{"compound": "Mo(PF₃)₅ adsorbed on the silicon-terminated (112) face of tetragonal MoSi₂ already carrying 15.7 silicon adatoms per square nanometer", "system": "supercell area of 1.65 nm²", "method": "RPBE//rev-vdW-DF2", "remark": "the same calculation in rev-vdW-DF2 missed its lab check on clean surfaces; the surface itself rearranges; the layer rearranges into a lower form than its reference; the search may have missed a lower arrangement of the layer; the layer is metastable", "formation energy referenced to solid Mo and gas-phase HF, PH₃ and H₂ [eV]": -7.05, "ΔE_ads relative to the clean surface (positive = weaker adsorption) [eV]": -1.06}
{"compound": "hydrogen interstitial near the heterointerface of an amorphous Al₂O₃ film on amorphous InGaZn₄O₇", "system": "site in a-Al₂O₃ at 1.5 Å from interface no. 2, bound to 1 O in the +1 state and to 2 Al in the -1 state, Fermi energy at the a-InGaZn₄O₇ valence band edge, vs. H₂ molecules", "method": "HISS", "remark": "one site in one model; not checked against measurements", "formation energy (q = 0) [eV]": 2.43, "formation energy (q = -1) [eV]": 4.42}
{"compound": "Ir(C₂H₄)F₅ on the (111) surface of iridium", "method": "optB88-vdW//rev-vdW-DF2", "remark": "the same calculation in rev-vdW-DF2 missed its lab check", "formation energy referenced to solid Ir and gas-phase CH₄, HF and H₂ [eV]": 3.34}
{"compound": "MoP", "space_group": "P-6m2", "system": "neutral P vacancy", "method": "RPBE on r2SCAN geometries", "remark": "not checked against measurements", "formation energy referenced to bulk P [eV]": 2.80}
{"compound": "interstitial O in amorphous In-Ga oxide (In:Ga = 1:2)", "system": "at a site where it rests at charge 0 as a peroxide ion, with O bonded to Ga at 1.91 Å, Ga at 1.94 Å, and O bonded to Ga at 1.99 Å, Ga at 2.03 Å, Fermi level at the conduction band minimum, against ½O2", "method": "DFT (r2SCAN)", "remark": "a learned potential made the glass; not checked against measurements, and a related check on crystals missed; a single hole may be bound too weakly; one site in one model", "defect formation energy, q = -1 [eV]": 0.26}
{"compound": "SiCH₃ adsorbed on Si-terminated t-WSi₂(112)", "method": "rev-vdW-DF2", "remark": "this method missed its lab check", "reaction energy to form it from the gases CH₄, SiH₄ and H₂ [eV]": -0.17}
{"compound": "SiH₂OH on the Si-terminated (110) surface of Mo₅Si₃", "method": "rev-vdW-DF2", "remark": "this method missed its lab check", "reaction energy to form it from the gases H₂O, SiH₄ and H₂ [eV]": -2.14}
{"compound": "CCHCHCHCHC adsorbed on Rh(111)", "method": "r2SCAN+rVV10//rev-vdW-DF2", "remark": "the same calculation in rev-vdW-DF2 missed its lab check; the slab's lower magnetic state isn't used", "formation energy w.r.t. CH₄(g) + H₂(g) [eV]": 6.00}
{"compound": "interstitial O₂ in amorphous InGaZnO_x (In:Ga:Zn = 4:2:3)", "system": "next to a cavity, relaxed structure at charge 0: triplet-state O₂, first O not metal-bound, second O bound to In at 2.58 Å, EF = EC, O₂ gas reference", "method": "hybrid DFT (HSE06)", "remark": "a learned potential made the glass; not checked against measurements, and a related check on crystals missed; without dispersion; one site in one model", "defect formation energy, q = 0 [eV]": 1.44, "defect formation energy, q = -1 [eV]": 0.56, "defect formation energy, q = -2 [eV]": -0.11}
{"compound": "Al(CH₃)₂BrCl on the Al-terminated (110) surface of Al₃Ti", "method": "RPBE//rev-vdW-DF2", "remark": "the same calculation in rev-vdW-DF2 missed its lab check", "ΔEf (vs. Al(s), HBr(g), CH₄(g), HCl(g), H₂(g)) [eV]": -1.43}
{"compound": "SiH3SiHSiH3 adsorbed on Si-terminated ZrSi2(021) (axes c < a < b)", "method": "r2SCAN+rVV10//rev-vdW-DF2", "remark": "the same calculation in rev-vdW-DF2 missed its lab check", "formation energy w.r.t. SiH₄(g) + H₂(g) [eV]": -1.46}
{"compound": "interstitial O₂ in amorphous InGaZnO_x (In:Ga:Zn = 2:3:1)", "system": "next to a cavity, relaxed structure at charge 0: triplet-state O₂, first O not metal-bound, second O bound to Zn at 2.21 Å, EF = EC, O₂ gas reference", "method": "hybrid DFT (HSE06)", "remark": "a learned potential made the glass; not checked against measurements, and a related check on crystals missed; without dispersion; one site in one model", "defect formation energy, q = 0 [eV]": 1.91, "defect formation energy, q = -1 [eV]": 0.66, "defect formation energy, q = -2 [eV]": 0.15}
{"compound": "interstitial fluorine in amorphous InGaZnO₄", "system": "site occupied as fluoride at defect charge -1, F bound 1.91 Å from Ga and 2.09 Å from Zn, electron chemical potential at the CBM, ½F₂ reference state", "method": "hybrid DFT (HSE06)", "remark": "a learned potential made the glass; not checked against measurements; one site in one model", "defect formation energy, q = -1 [eV]": -3.26}
{"compound": "CHC on the (101̄1) surface of ruthenium", "method": "rev-vdW-DF2", "remark": "this method missed its lab check", "formation energy w.r.t. CH₄(g) + H₂(g) [eV]": 1.50}
{"compound": "Ni(CH3N(CH2)CH2CH2N(CH3)CH3) adsorbed on Al/Ni-terminated NiAl(110)", "method": "rev-vdW-DF2", "remark": "this method missed its lab check", "formation energy referenced to solid Ni and gas-phase CH₄, NH₃ and H₂ [eV]": 5.46}
{"compound": "CHOH adsorbed on Co(0001)", "method": "r2SCAN+rVV10//rev-vdW-DF2", "remark": "the same calculation in rev-vdW-DF2 missed its lab check; some starts fell apart, so it may be short-lived", "reaction energy to form it from the gases CH₄, H₂O and H₂ [eV]": 1.78}
{"compound": "interstitial Cl in amorphous In-Ga oxide (In:Ga = 1:1)", "system": "at a site where it rests at charge -1 as a chloride ion, with Cl bonded to Ga at 2.40 Å, Ga at 2.57 Å, In at 2.60 Å, Fermi level at the conduction band minimum, against ½Cl2", "method": "HSE06 (relaxed in HSE06)", "remark": "a learned potential made the glass; not checked against measurements; one site in one model", "defect formation energy, q = -1 [eV]": -0.58}
{"compound": "O atom adsorbed on the Si-terminated NiSi₂(111) surface", "method": "RPBE//rev-vdW-DF2", "remark": "the same calculation in rev-vdW-DF2 missed its lab check", "formation energy w.r.t. H₂O(g) + H₂(g) [eV]": 0.11}
{"compound": "missing oxygen atom in amorphous In-Ga-Zn oxide with In, Ga and Zn in the atomic ratio 1:2:1", "system": "site-averaged (6 sites), O site coordinated by 1 In + 2 Ga, EF = E_CBM, reference ½O₂", "method": "hybrid DFT (HSE06)", "remark": "a learned potential made the glass; not checked against measurements", "defect formation energy, q = +2 [eV]": 3.39}
{"compound": "Cl on O's site in amorphous In-Zn oxide (In:Zn = 2:1)", "system": "at an O site originally bonded to Zn at 1.87 Å, In at 2.04 Å, Zn at 2.05 Å, Fermi level at the conduction band minimum, against ½Cl2 and ½O2", "method": "DFT (r2SCAN)", "remark": "a learned potential made the glass; not checked against measurements; one site in one model; in a larger cell the conduction band may take its electrons", "defect formation energy, q = -1 [eV]": 2.36}
{"compound": "O interstitial in amorphous In-Ga-Zn-O (In:Ga:Zn = 3:2:1)", "system": "at a site where it rests at charge 0 as a peroxide ion, with O bonded to In at 2.13 Å, In at 2.27 Å, and O bonded to In at 2.23 Å, In at 2.25 Å, In at 2.34 Å, Fermi level at the conduction band minimum, against ½O2", "method": "DD-PBE0", "remark": "a learned potential made the glass; not checked against measurements, and a related check on crystals missed; a single hole may be bound too weakly; one site in one model", "defect formation energy, q = -1 [eV]": 0.11}
{"compound": "an O vacancy near the interface of amorphous HfO2 on amorphous Al2O3", "system": "0.5 Å into the amorphous Al2O3 from interface 2, at a site bonded to 2 Al + 1 Hf, Fermi level at the VBM of amorphous HfO2, against O2 molecules", "method": "hybrid DFT (HSE06)", "remark": "one site in one model; not checked against measurements", "formation energy (q = +1) [eV]": 2.79, "formation energy (q = 0) [eV]": 5.61, "formation energy (q = -1) [eV]": 10.65, "formation energy (q = -2) [eV]": 15.53}
{"compound": "cyclo[CH(SiH2)CHCHCHCH] adsorbed on Si-terminated TiSi(210) (axes b < c < a)", "method": "optB88-vdW//rev-vdW-DF2", "remark": "the same calculation in rev-vdW-DF2 missed its lab check", "reaction energy to form it from the gases SiH₄, CH₄ and H₂ [eV]": 4.56}
{"compound": "CH₃N(CH₂)CH₃* on Al/Co-terminated CoAl(110)", "method": "rev-vdW-DF2", "remark": "this method missed its lab check", "reaction energy to form it from the gases CH₄, NH₃ and H₂ [eV]": 1.99}
{"compound": "MoO(C₆H₆) on Mo(110) with 10.7 preadsorbed O atoms per nm²", "system": "supercell area of 1.12 nm²", "method": "rev-vdW-DF2", "remark": "this method missed its lab check on clean surfaces; the layer rearranges into a higher form than its reference, and a lower one may exist; the layer has a lower arrangement that the search missed", "formation energy referenced to solid Mo and gas-phase CH₄, H₂O and H₂ [eV]": 4.44}
{"compound": "H_i close to the Si(001)–HfO₂ boundary", "system": "2.2 Å into the amorphous HfO2 from interface 1, the upper (001) face of Si against HfO2, bonded to 1 O at charge +1, bonded to 1 Hf + 1 Si at charge -1, Fermi level at the VBM of Si, against H2 molecules", "method": "hybrid DFT (HSE06)", "remark": "one site in one model; not checked against measurements", "formation energy (q = +1) [eV]": -0.96}
{"compound": "OC(O)CC(O)CO on the (111) surface of copper", "method": "RPBE//rev-vdW-DF2", "remark": "the same calculation in rev-vdW-DF2 missed its lab check; some starts fell apart, so it may be short-lived", "reaction energy to form it from the gases H₂O, CH₄ and H₂ [eV]": 10.90}
{"compound": "nitrogen incorporated in place of oxygen in an amorphous oxide of In, Ga and Zn in the atomic ratio 2:1:3", "system": "averaged across sites, EF at the CBM, relative to half the N₂ and half the O₂ energies", "method": "DFT (r2SCAN)", "remark": "a learned potential made the glass; not checked against measurements, and a related check on crystals missed", "defect formation energy, q = +1 [eV]": 5.14, "defect formation energy, q = -1 [eV]": 4.29}
{"compound": "interstitial F in amorphous In-Ga oxide (In:Ga = 3:1)", "system": "at a site where it rests at charge -1 as a fluoride ion, with F bonded to Ga at 1.95 Å, In at 2.33 Å, Fermi level at the conduction band minimum, against ½F2", "method": "hybrid DFT (HSE06)", "remark": "a learned potential made the glass; not checked against measurements; one site in one model", "defect formation energy, q = -1 [eV]": -2.47}
{"compound": "N_O in amorphous In-Zn oxide (In:Zn = 5:1)", "system": "O site with original O–In bond lengths of 2.08, 2.13, 2.17 and 2.27 Å, EF at the CBM, referenced to ½N₂ and ½O₂", "method": "DFT (r2SCAN)", "remark": "a learned potential made the glass; not checked against measurements, and a related check on crystals missed; a single hole may be bound too weakly; one site in one model", "defect formation energy, q = 0 [eV]": 4.99}
{"compound": "cyclo-CCCHCHCH_ads at the Al/Ir-terminated IrAl(110) surface", "method": "RPBE//rev-vdW-DF2", "remark": "the same calculation in rev-vdW-DF2 missed its lab check", "formation energy w.r.t. CH₄(g) + H₂(g) [eV]": 7.41}
{"compound": "CH₂N on the Si-terminated (101̄2) surface of NbSi₂", "method": "r2SCAN+rVV10//rev-vdW-DF2", "remark": "the same calculation in rev-vdW-DF2 missed its lab check; the surface itself rearranges", "reaction energy to form it from the gases CH₄, NH₃ and H₂ [eV]": 0.75}